First-principles data

We ran r2SCAN+U on Ni37Os2O40 in No. 2 and found that its net magnetization is 0.03 μB per atom.
When Li3Nb2VO6 in Cmcm is calculated with r²SCAN, the net magnetization is 0.00 μB per atom.
When CaCoSi in No. 129 is calculated with r²SCAN, the net magnetization is 0.00 μB per atom.
When HfSnO4 in P2/m is calculated with r²SCAN, the net magnetization is 0.00 μB per atom.
When TaMoS3 in No. 11 is calculated with r²SCAN, the net magnetization is 0.00 μB per atom.
When ordered CdTe0.5S0.5 in No. 115 is calculated with HSE, the net magnetization is 0.00 μB per atom.
When ZnW2O6 in No. 31 is calculated with r2SCAN+U, the net magnetization is 0.00 μB per atom.
When FeNi2Rh3 in Cmmm is calculated with r²SCAN (remark: the magnetic order is undecided), the net magnetization is 1.19 μB per atom.
We ran r²SCAN on Lu14Si14O47 in No. 12 and found that its net magnetization is 0.00 μB per atom.
When ordered CoGe0.75Si0.25 in No. 146 is calculated with r²SCAN, the net magnetization is 0.00 μB per atom.
We ran r²SCAN on BeTiN2 in No. 33 and found that its net magnetization is 0.00 μB per atom.
We ran r2SCAN+U on MgFe5V6O24 in No. 1 (remark: the magnetic order is undecided) and found that its net magnetization is 0.11 μB per atom.